Within DFT (r2SCAN), cubic ordered Mg1.5Zn0.5Ni (Fd-3m) is found to have a N_3d(EF) of Ni in states/(eV·Ni atom) of 0.78 and a N_3d(EF) of Zn in states/(eV·Zn atom) of 0.019. trigonal FeRhIr (P3m1) was studied in DFT (r2SCAN), where its iron 3d occupation number per atom equals 6.5, its occupied Fe 3d band centre relative to EF equals -3.24 eV, its rhodium 4d occupation number per atom equals 8.2, its occupied Rh 4d band centre relative to EF equals -2.94 eV, its iridium 5d occupation number per atom equals 7.9 and its occupied Ir 5d band centre relative to EF equals -3.54 eV. Within DFT (r2SCAN), orthorhombic MnCo2Sn3 (Cmmm) is found to have a magnetic moment per atom of 0.00 μB/atom. Within r²SCAN+rVV10, the 119Sn Mössbauer effect in trigonal Cs3AgSn2Cl9 (P-3m1) is found to have an isomeric shift of Sn referred to CaSnO3 or SnO2 of 3.49 mm/s, a QS(Sn) of 0.09 mm/s, a Sn-site Vzz of -1.05 ×10²¹ V/m² and an EFG asymmetry (Sn) of 0.00. monoclinic Ag2In2Se3S (C2) was studied in r²SCAN+rVV10, where its S-site Vzz equals -8.08 ×10²¹ V/m², its EFG asymmetry (S) equals 0.49, its absolute value of eQV_zz/h at the sulfur nucleus equals 13.6 MHz and its highest S NQR frequency equals 7.05 MHz. Within DFT (r2SCAN), In2SiF6 (P63mc) is found to have an electron effective mass mn* (density of states) of 2.8 mₑ, a conduction-band effective DOS at 300 K of 1.2e+20 cm⁻³, an energy offset of the second conduction band from the first of 0.34 eV, a valence-band hole effective mass of 3.8 mₑ, a hole density-of-states effective mass of 11 mₑ and an effective density of states in the valence band at 300 K of 9.6e+20 cm⁻³. triclinic Li2Mn5O10 (P-1) was studied in r²SCAN+U, where its distance to the convex hull equals 50 meV/atom and its mass density equals 4.26 g/cm³. Within DFT (r2SCAN), cubic Mg4Pd7Ga6 (Im-3m) is found to have a palladium 4d occupation number per atom of 9.4, an occupied Pd 4d band centre relative to EF of -3.41 eV, a gallium 4s occupation number per atom of 1.3, an occupied Ga 4s band centre relative to EF of -6.48 eV, a gallium 4p occupation number per atom of 2.4 and an occupied Ga 4p band centre relative to EF of -3.13 eV. Within r²SCAN+rVV10, BaLaCuSe3 (Pnma) is found to have a barium 5p occupation number per atom of 6.0, a centroid of the occupied Ba 5p PDOS (E_VBM = 0) of -12.84 eV, a lanthanum 5d occupation number per atom of 1.9, a lanthanum 4f occupation number per atom of 0.2, a centroid of the occupied La 4f PDOS (E_VBM = 0) of -1.33 eV and a copper 3d occupation number per atom of 9.8. Within DFT (r2SCAN), orthorhombic CoNiSi (Pnma) is found to have a formation enthalpy of -0.35 eV/atom. Measurements on NaIO4 (I41/a) find a formation enthalpy of -429.3 kJ/mol, or -0.7416 eV/atom (298.15 K). scheelite-type NaIO4 (I41/a) was studied in DFT (r2SCAN), where its formation enthalpy equals -0.69 eV/atom. monoclinic Zr5Mn (C2/m) was studied in DFT (r2SCAN), where its formation enthalpy equals 0.08 eV/atom. monoclinic AgFeCl3 (C2/m) was studied in r²SCAN+U+rVV10, where its mean atomic volume equals 21.0 A^3/atom. Within r²SCAN+rVV10 shifted to the HSE06 gap, Rb2LiCaBr5 (Cmc21) is found to have a na(589 nm) of 1.73, a b-axis refractive index at 589 nm of 1.73 and a refractive index for 589 nm light polarised parallel to the c-axis of 1.71. tetragonal Ca2TiIr4Si3 (P-4m2) was studied in DFT (r2SCAN), where its imaginary part of the interband dielectric function at 0.5 eV equals 33, its imaginary part of the interband dielectric function at 0.75 eV equals 25, its imaginary part of the interband dielectric function at 1 eV equals 22, its imaginary part of the interband dielectric function at 1.25 eV equals 20, its imaginary part of the interband dielectric function at 1.5 eV equals 25 and its imaginary part of the interband dielectric function at 2 eV equals 17. hexagonal YAgSn (P63mc) was studied in DFT (r2SCAN), where its avg. Bader vol. (Y) equals 16.9 Å3, its avg. Bader vol. (Ag) equals 24.2 Å3 and its avg. Bader vol. (Sn) equals 30.2 Å3.